Task: estimate the r²SCAN result for Hf2ZrTaFe8 (space group No. 156).
Answer: density of states within about 0.4 eV of the Fermi level 0.592 states/eV per atom, spin polarisation near the Fermi level 9.21 % and largest spin moment on one atom 2.601 μB

Task: estimate the mBEEF result for Sc2NiAl (space group No. 123) (remark: doubtful: it includes the strain energy of another functional's geometry).
Answer: energy of formation -0.50 eV/atom

Q: What does HSE06 give for the (11-20) surface of BaSrPdAl (space group No. 160) (4.4 Å thin film) (remark: doubtful)?
A: The density of states within about 0.2 eV of the Fermi level is 0.668 states/eV per atom.

Task: estimate the r²SCAN result for the (001) surface of Ca3RhSn3 (space group C2/m) (14.2 Å film).
Answer: mean distance to the nearest neighbour 2.929 Å, distance between the film's outermost nuclei 12.18 Å and shortest distance between two atoms 2.603 Å

Task: estimate the r²SCAN result for HgCdSTe (space group No. 160).
Answer: lattice constant a 4.423 Å and lattice constant c 21.63 Å

Q: What does HSE06 give for the (101) surface of TiZn (space group No. 123) (4.5 Å thin film) (remark: doubtful: it includes the strain energy of another functional's geometry)?
A: The surface energy is 1.78 J/m2.

Task: estimate the r2SCAN+rVV10 result for Ni substituting for Pd in PdAu2Sn3 (space group No. 167) (1 of 4 replaced).
Answer: density of states within about 0.4 eV of the Fermi level 0.352 states/eV per atom

Task: estimate the r²SCAN result for the (11-20) surface of V2Fe (space group No. 164) (8.1 Å thin film).
Answer: density of states within about 0.2 eV of the Fermi level 0.948 states/eV per atom

Task: estimate the MS-PBEl result for a neutral Te-on-Sn antisite in SnMoTe4 (space group P-6m2) (24-atom cell).
Answer: density of states within about 0.4 eV of the Fermi level 0.346 states/eV per atom

Q: What does HSE06 give for a neutral Hf-on-vanadium antisite defect in Hf2VN3 (space group No. 164) (24-atom supercell, referenced to the pure elements) (remark: doubtful: it includes the strain energy of another functional's geometry)?
A: The defect formation energy is -1.85 eV.

Task: estimate the r²SCAN result for W substituting for vanadium in BaMgAg2V2O8 (space group No. 147) (1 of 6 replaced).
Answer: lattice constant a 5.557 Å, lattice constant c 7.213 Å, mean distance from the doped site to its 4 nearest neighbours 1.787 Å and change in volume per atom 1.720 %

Q: What does PBEsol give for the (101) surface of Co4NiAl5 (space group No. 123) (11.0 Å thin film)?
A: The surface energy is 2.92 J/m2.

Task: estimate the LDA result for Cd substituting for Cu in MgCu2SnTe4 (space group No. 111) (12.5% Cd-doped).
Answer: density of states within about 0.4 eV of the Fermi level 0.190 states/eV per atom

Q: What does WC give for NaBaSrO6I (space group F-43m)?
A: The volume is 14.1 Å³/atom.

Task: estimate the PBEsol result for CoPd2Pt2Ni4 (space group No. 44).
Answer: density of states within about 0.4 eV of the Fermi level 1.368 states/eV per atom, spin polarisation near the Fermi level -57.41 %, largest spin moment on one atom 1.986 μB and energy of mixing from CoPt4Ni4 and CoPd4Ni4 in the I4/mmm structure -6.469 meV/atom

Task: estimate the r²SCAN result for the (001) surface of PdAu2Zn6 (space group No. 12) (7.8 Å thin film).
Answer: surface energy 1.08 J/m2